First-principles data

| compound | symmetry | theory | result |
|---|---|---|---|
| Y3CuSnSe7 | P63 | r²SCAN | principal EFG component V_zz at the Sn site -2.08 ×10²¹ V/m²; η of the EFG at Sn 0.00 |
| C13H18BrNO2 | P-1 | r2SCAN+rVV10 | principal EFG component V_zz at the N site 2.90 ×10²¹ V/m²; η of the EFG at N 0.55; abs(C_Q) for N 1.43 MHz; maximum nitrogen nuclear quadrupole resonance (NQR) frequency 1.27 MHz; principal EFG component V_zz at the Br site 74.4 ×10²¹ V/m²; η of the EFG at Br 0.09 |
| GaMoF6 | R-3 | r2SCAN+U | principal EFG component V_zz at the Ga site -0.56 ×10²¹ V/m²; η of the EFG at Ga 0.00; abs(C_Q) for Ga 2.30 MHz; maximum gallium nuclear quadrupole resonance (NQR) frequency 1.15 MHz; principal EFG component V_zz at the Mo site -0.71 ×10²¹ V/m²; η of the EFG at Mo 0.00 |
| tetragonal Rb2TeBr2Cl4 | I4/m | r2SCAN+rVV10 | principal EFG component V_zz at the Rb site -0.58 ×10²¹ V/m²; η of the EFG at Rb 0.00; abs(C_Q) for Rb 1.87 MHz; maximum rubidium nuclear quadrupole resonance (NQR) frequency 0.935 MHz; principal EFG component V_zz at the Te site -8.45 ×10²¹ V/m²; η of the EFG at Te 0.00 |
| Ca5VN5 | Pbcm | r²SCAN | principal EFG component V_zz at the V site -2.93 ×10²¹ V/m²; η of the EFG at V 0.21; abs(C_Q) for V 3.68 MHz; maximum vanadium nuclear quadrupole resonance (NQR) frequency 0.785 MHz |
| rhombohedral TlDyTe2 (thallium dysprosium telluride) | R-3m | r2SCAN+rVV10 | principal EFG component V_zz at the Tl site -3.27 ×10²¹ V/m²; η of the EFG at Tl 0.00; principal EFG component V_zz at the Te site 3.51 ×10²¹ V/m²; η of the EFG at Te 0.00 |
| hexagonal YPtAs (yttrium platinum arsenide) | P6_3/mmc | r²SCAN | principal EFG component V_zz at the As site -9.53 ×10²¹ V/m²; η of the EFG at As 0.00; abs(C_Q) for As 71.7 MHz; maximum arsenic nuclear quadrupole resonance (NQR) frequency 35.8 MHz |
| CsRb2IrBr6 | Pmmn | r2SCAN+rVV10 | principal EFG component V_zz at the Cs site 3.67 ×10²¹ V/m²; η of the EFG at Cs 0.41; abs(C_Q) for Cs 0.305 MHz; maximum cesium nuclear quadrupole resonance (NQR) frequency 0.064 MHz; principal EFG component V_zz at the Rb site 2.59 ×10²¹ V/m²; η of the EFG at Rb 0.53 |
| C2H6CsNO4S2 | P21/c | r2SCAN+rVV10 | principal EFG component V_zz at the Cs site -6.57 ×10²¹ V/m²; η of the EFG at Cs 0.31; abs(C_Q) for Cs 0.545 MHz; maximum cesium nuclear quadrupole resonance (NQR) frequency 0.116 MHz; principal EFG component V_zz at the N site 8.40 ×10²¹ V/m²; η of the EFG at N 0.65 |
| Ag2Sc2TiS6 | P-31m | r²SCAN | principal EFG component V_zz at the Ti site -0.62 ×10²¹ V/m²; η of the EFG at Ti 0.00; abs(C_Q) for Ti 3.71 MHz; maximum titanium nuclear quadrupole resonance (NQR) frequency 0.796 MHz; principal EFG component V_zz at the S site -3.75 ×10²¹ V/m²; η of the EFG at S 0.92 |
| orthorhombic RbAuS (rubidium gold sulfide) | Cmcm | r2SCAN+rVV10 | principal EFG component V_zz at the Rb site -5.93 ×10²¹ V/m²; η of the EFG at Rb 0.88; abs(C_Q) for Rb 19.2 MHz; maximum rubidium nuclear quadrupole resonance (NQR) frequency 10.7 MHz; principal EFG component V_zz at the S site -12.1 ×10²¹ V/m²; η of the EFG at S 0.17 |
| monoclinic K2PoBr6 | P2_1/c | r2SCAN+rVV10 | principal EFG component V_zz at the K site -0.49 ×10²¹ V/m²; η of the EFG at K 0.44; abs(C_Q) for K 0.707 MHz; maximum potassium nuclear quadrupole resonance (NQR) frequency 0.365 MHz; principal EFG component V_zz at the Po site -3.64 ×10²¹ V/m²; η of the EFG at Po 0.54 |
| Ti3SnO7 | P21/m | r²SCAN | principal EFG component V_zz at the Sn site -21.7 ×10²¹ V/m²; η of the EFG at Sn 0.31 |
| monoclinic PbGeP2O8 | C2/c | r²SCAN | principal EFG component V_zz at the Pb site 3.34 ×10²¹ V/m²; η of the EFG at Pb 0.27; principal EFG component V_zz at the Ge site -3.22 ×10²¹ V/m²; η of the EFG at Ge 0.55; abs(C_Q) for Ge 15.3 MHz; maximum germanium nuclear quadrupole resonance (NQR) frequency 2.48 MHz |
| hexagonal Sc4GaSnN2 (scandium gallium tin nitride) | P-6m2 | r²SCAN | principal EFG component V_zz at the Ga site -18.5 ×10²¹ V/m²; η of the EFG at Ga 0.00; abs(C_Q) for Ga 76.6 MHz; maximum gallium nuclear quadrupole resonance (NQR) frequency 38.3 MHz; principal EFG component V_zz at the Sn site -32.8 ×10²¹ V/m²; η of the EFG at Sn 0.00 |
| orthorhombic BaNi2Sc8O15 (barium nickel scandium oxide) | Cmc2_1 | r2SCAN+U | principal EFG component V_zz at the Ba site -11.5 ×10²¹ V/m²; η of the EFG at Ba 0.47; abs(C_Q) for Ba 65.5 MHz; maximum barium nuclear quadrupole resonance (NQR) frequency 33.9 MHz; principal EFG component V_zz at the Ni site 0.94 ×10²¹ V/m²; η of the EFG at Ni 0.30 |
| Ag9AlS6 | P1 | r²SCAN | principal EFG component V_zz at the Al site 0.84 ×10²¹ V/m²; η of the EFG at Al 0.35; abs(C_Q) for Al 2.99 MHz; maximum aluminum nuclear quadrupole resonance (NQR) frequency 0.876 MHz |
| tetragonal AuCu2PS4 | I-42m | r²SCAN | principal EFG component V_zz at the Cu site -1.02 ×10²¹ V/m²; η of the EFG at Cu 0.00; abs(C_Q) for Cu 5.40 MHz; maximum copper nuclear quadrupole resonance (NQR) frequency 2.70 MHz; principal EFG component V_zz at the P site -0.078 ×10²¹ V/m²; η of the EFG at P 0.00 |
| triclinic Ag4NiF7 (silver nickel fluoride) | P-1 | r2SCAN+U | principal EFG component V_zz at the Ni site 2.17 ×10²¹ V/m²; η of the EFG at Ni 0.76; abs(C_Q) for Ni 8.48 MHz; maximum nickel nuclear quadrupole resonance (NQR) frequency 4.63 MHz |
| tetragonal Sr2BiGaO6 (strontium bismuth gallium oxide) | I4/m | r²SCAN | principal EFG component V_zz at the Sr site -5.79 ×10²¹ V/m²; η of the EFG at Sr 0.00; abs(C_Q) for Sr 42.7 MHz; maximum strontium nuclear quadrupole resonance (NQR) frequency 7.12 MHz; principal EFG component V_zz at the Bi site 0.53 ×10²¹ V/m²; η of the EFG at Bi 0.00 |
| Pt5Zn2Ga | Pbam | r²SCAN | principal EFG component V_zz at the Zn site 1.90 ×10²¹ V/m²; η of the EFG at Zn 0.26; abs(C_Q) for Zn 5.59 MHz; maximum zinc nuclear quadrupole resonance (NQR) frequency 1.66 MHz; principal EFG component V_zz at the Ga site 5.86 ×10²¹ V/m²; η of the EFG at Ga 0.41 |
| ZrIr6Al5 | Cmmm | r²SCAN | principal EFG component V_zz at the Zr site -0.91 ×10²¹ V/m²; η of the EFG at Zr 0.38; abs(C_Q) for Zr 3.86 MHz; maximum zirconium nuclear quadrupole resonance (NQR) frequency 1.13 MHz |
| orthorhombic La2Ru2Cu intermetallic | Immm | r²SCAN | principal EFG component V_zz at the La site 7.79 ×10²¹ V/m²; η of the EFG at La 0.79; abs(C_Q) for La 38.8 MHz; maximum lanthanum nuclear quadrupole resonance (NQR) frequency 7.77 MHz; principal EFG component V_zz at the Ru site 6.48 ×10²¹ V/m²; η of the EFG at Ru 0.98 |
| NiMnIO6 | C2/c | r2SCAN+U | principal EFG component V_zz at the Ni site 2.34 ×10²¹ V/m²; η of the EFG at Ni 0.12; abs(C_Q) for Ni 9.15 MHz; maximum nickel nuclear quadrupole resonance (NQR) frequency 4.59 MHz; principal EFG component V_zz at the Mn site -3.91 ×10²¹ V/m²; η of the EFG at Mn 0.55 |